DFT results

r2SCAN meta-GGA run on amorphous In-Ga-Zn oxide (In:Ga:Zn = 10:1:1), O atom (bonded to 3 In; 3.08 Å from the defect) at an O vacancy holding one H (charge -1; as H on metal; the missing O was bonded to 4 In; nearest metals In at 1.7 Å, In at 1.9 Å, In at 2.6 Å, In at 2.6 Å and In at 4.0 Å) (remark: such values missed their lab check; a learned potential made the glass; it may ionize in a larger cell; metals trap two of the electrons, and in HSE06 such forms are almost never as stable as charge +1) finished: ¹⁷O quadrupole coupling constant (C_Q) = 3.33 MHz, EFG asymmetry parameter η = 0.46
rev-vdW-DF2 run on reaction HCl* + O* → OH* + Cl* on Al/Cu-terminated θ-CuAl2(101) finished: stretched Cl-H bond length in the TS geometry (bond breaking) = 1.39 Å, transition-state H–O distance for the bond being formed = 1.50 Å, magnitude of the imaginary vibrational wavenumber at the saddle point, slab kept rigid = 75 cm^-1, net charge on the adsorbate at the saddle point (Bader partitioning) = -1.83 e, zero-point energy correction to the forward activation energy = 0.01 eV
HSE06+D3(BJ)//r2SCAN+rVV10 run on Sn monomer on bare AlN(101̄0) (remark: the same calculation in r2SCAN+rVV10 missed its lab check on metal adatoms) finished: atomic adsorption energy with respect to the isolated atom (negative means binding) = -2.915 eV
r2SCAN-D4/SMD//B3LYP-D4 run on Ti–O bond cleavage in Ti(OH)₂F-OTi(OH)₃ (a cluster model of TiO₂) by HF together with H₃O⁺ in aqueous solution, via initial addition of the incoming ligand to the metal, 1 M etchant as a preformed complex, 3 added explicit waters (remark: this method missed its lab check; the change with temperature is unreliable; the metal has fewer neighbors than in many solids, so may react far more easily than its film; the metal may hold too few waters; ωB97M-V's barriers on metals are below measured ones; forms with a further bridge, which can be much lower, were left out) finished: common logarithm of the transition-state theory (TST) rate per bond per second with 1 molar pre-associated etchant at 80 °C = 3.1
r2SCAN meta-GGA run on interstitial O near the interface of SiO2 on the polar faces of 4H-SiC, 0.3 Å into the 4H-SiC from interface 1, the Si face, (0001), of 4H-SiC against SiO2, bonded to 1 C + 1 Si at charge 0, bonded to 4 Si at charge -2, Fermi level at the VBM of 4H-SiC, against O2 molecules (remark: one site in one model; not checked against measurements) finished: E_f (q = 0) = -0.77 eV
RPBE at r2SCAN's lattice run on ordered Hf₀.₅Zr₀.₅O₂ (Pc, #7), pair made of a carbon dopant on an oxygen site and a strontium dopant on a hafnium site, polar orthorhombic phase, Hf and Zr in alternate (001) planes, charge -1, at a 3-fold site of O, C1 symmetry, local vibrational mode: the highest of 2, mainly a stretch of O-C (remark: its lab check passed, but had no case like this) finished: mode frequency (harmonic) = 861 cm^-1
PBEsol (partly with r2SCAN force constants) + T-matrix run on β-CSi, selenium dopant on a carbon site, charge state +2 (remark: not checked against measurements; the defect's scattering is probably a little low; a charged defect's resonance can depend on the cell's size) finished: f_res,min from the phonon scattering phase shifts, sharp or broad resonance = 5.0 THz
LAK with a full core hole on r2SCAN geometries run on amorphous gallium zinc oxide with an atomic Ga:Zn ratio of 5:1, O atom (neighbours Ga at 1.87 Å (which has 4 O), Ga at 1.88 Å (5 O), Ga at 1.89 Å (4 O); 2.45 Å from the defect) at an O vacancy (charge 0; the missing O was bonded to 2 Ga and 1 Zn; nearest metals Ga at 1.3 Å, Zn at 1.8 Å, Ga at 2.4 Å, Ga at 2.9 Å and Zn at 3.5 Å), broadened by 1 eV, energy scale aligned to the experimental peak of ZnO (remark: such values missed their lab check; a learned potential made the glass) finished: O K-edge absorption onset at a cross section of 0.25 Mb = 532.93 eV, spectral centroid Ec of the oxygen K-edge absorption in the range 528 to 548 eV = 538.81 eV, O K-edge XANES peak energy (peak 1 of 2) = 535.0 eV, O K-edge absorption peak energy (2nd of 2 peaks) = 538.9 eV
optB88-vdW//rev-vdW-DF2 run on cleavage of CH₂CNCH₂* into CH₂NCCH* and H* on Al/Cu-terminated η2-CuAl(001) (setting with b shortest and a longest) (remark: not checked against measurements) finished: ΔE_rxn (species adsorbed separately) = 0.31 eV
r2SCAN+rVV10 run on P42/nmc tetragonal HfO₂:(La,H), La on 6.25% of cation sites, H on 3.12% of anion sites, zero stress, one Hf₃₀La₂O₆₂H₂ special quasirandom structure (SQS) (remark: this method missed its lab check; the tetragonal cell is distorted, and is tetragonal only on average) finished: one third of the trace of the static dielectric tensor at fixed strain = 41.2, minimum principal static dielectric constant (clamped, constant strain) = 21.3, middle principal static relative permittivity at fixed strain = 48.3, ε_max^S (static, largest principal value) = 54.0
LAK on r2SCAN geometries run on amorphous InGaZnO_x (In/Ga/Zn molar ratio 2/1/3), O atom (bonded to 2 In and 2 Zn; 3.88 Å from the defect) at interstitial H (charge +1; as a hydroxyl; nearest metals In at 2.6 Å, Ga at 2.6 Å, In at 2.7 Å, In at 3.1 Å and In at 3.2 Å) (remark: such values missed their lab check; a learned potential made the glass; includes a lasting rearrangement of the glass) finished: ¹⁷O quadrupole coupling constant (C_Q) = -3.06 MHz
r2SCAN meta-GGA run on amorphous Ga-Zn oxide (Ga:Zn = 1:5), O atom (bonded to 4 Zn; 2.93 Å from the defect) at interstitial H (charge -1; as a hydroxyl; nearest metals Zn at 2.3 Å, Zn at 2.3 Å, Ga at 2.4 Å, Zn at 2.4 Å and Zn at 2.6 Å) (remark: not checked against measurements; a learned potential made the glass; it may ionize in a larger cell; metals trap two of the electrons, and in HSE06 such forms are almost never as stable as charge +1; without the cell's charged background, about 0.2 eV higher per unit of positive charge; with the core hole its sign may differ) finished: initial-state O 1s core-level binding energy shift relative to the O average in the defect-free film = 0.03 eV, O 1s binding energy shift without final-state effects, relative to the same atom in the absence of the defect = -0.20 eV